compound & symmetry & theory & formation energy [eV per atom] \\
\hline
CsLiB2C14 & Pmmm, #47 & LDA & -0.1 \\
CsZr2N3 & P63/mmc & r²SCAN & -1.4 \\
AuScS2 & R-3m & r2SCAN+rVV10 & -1.4 \\
Ti5C4O2 & R-3m, #166 & r²SCAN & -1.6 \\